Computed values

## BaMgNNa2O8P in #143, uniaxial strain ε = +1.2% along [11-20]
GGA-PBE results
remark: doubtful
hole conductivity effective mass (directional harmonic mean): 3.465 m₀

## TlGaS2 in P-6m2
LDA results
remark: doubtful: the gap is so narrow that the bands may be inverted
effective mass of electrons: 0.06 m₀